DFT results

Tl2Hg3S4 (C2/c, monoclinic) was studied in r²SCAN, where its energy released on O2 uptake equals 4.13 eV per molecule and its O2 uptake by weight in the first reaction step equals 5.6 %.

NaAsS2 (P2_1/c, monoclinic) was studied in r²SCAN, where its energy released on O2 uptake equals 4.45 eV per molecule and its O2 uptake by weight in the first reaction step equals 19.7 %.

Cs2Hg6Te7 (P4_2nm, tetragonal) was studied in r2SCAN+rVV10 (remark: the crystal is unstable), where its energy released on O2 uptake equals 3.96 eV per molecule.

TlIrSe3 (Cmcm, orthorhombic) was studied in r2SCAN+rVV10 (remark: the crystal is unstable), where its energy released on O2 uptake equals 3.12 eV per molecule.

Within r²SCAN, CsCuSe4 (P2_1, monoclinic) (remark: the crystal is unstable) is found to have an energy released on O2 uptake of 2.81 eV per molecule.

Within r²SCAN, Bi2S11 (Pmn2_1, orthorhombic) (remark: the crystal is unstable) is found to have an energy released on O2 uptake of 3.92 eV per molecule.

ZnGe2P2 (I4_1/amd, tetragonal) was studied in r²SCAN (remark: the crystal is unstable), where its energy released on O2 uptake equals 6.36 eV per molecule.

Within GGA-PBE, CsLaCdTe3 (Cmcm, orthorhombic) (species: O2, start: crystal) is found to have an energy released on O2 uptake of 6.67 eV per molecule and an O2 uptake by weight in the first reaction step of 1.8 %.

Within r²SCAN, Er2Ni2In (P4/mbm, tetragonal) (remark: the crystal is unstable) is found to have an energy released on O2 uptake of 12.16 eV per molecule.

Within r²SCAN, URhGe (uranium rhodium germanium) (P-62m, hexagonal) (species: O2) is found to have an energy released on O2 uptake of 10.17 eV per molecule and an O2 uptake by weight in the first reaction step of 3.9 %.

K2Sn2S5 (C2/c) was studied in r²SCAN, where its energy released on O2 uptake equals 4.52 eV per molecule and its O2 uptake by weight in the first reaction step equals 13.4 %.

NaTcO(AsO4) (C2/c, monoclinic) (species: O2) was studied in r²SCAN, where its energy released on O2 uptake equals 2.07 eV per molecule and its O2 uptake by weight in the first reaction step equals 8.7 %.

Within r²SCAN, SrTiN2 (P4/nmm, tetragonal) is found to have an energy released on O2 uptake of 7.23 eV per molecule and an O2 uptake by weight in the first reaction step of 22.8 %.

Within r2SCAN+rVV10, CsGaTe3 (P2_1/c, monoclinic) is found to have an energy released on O2 uptake of 5.61 eV per molecule and an O2 uptake by weight in the first reaction step of 4.1 %.

ordered Cd0.5Zn0.5S (Pna2_1, orthorhombic) was studied in r²SCAN, where its energy released on O2 uptake equals 3.80 eV per molecule and its O2 uptake by weight in the first reaction step equals 26.5 %.

Within r²SCAN, Er2NiSb2 (P4/nmm, tetragonal) (remark: the crystal is unstable) is found to have an energy released on O2 uptake of 10.37 eV per molecule.